Task: estimate the r2SCAN result for BaCa5Au6 in P2/m.
Answer: elastic constant C11 80.6 GPa, elastic constant C12 38.8 GPa, elastic constant C13 32.9 GPa, elastic constant C22 76.8 GPa, elastic constant C23 36.7 GPa and elastic constant C33 78.3 GPa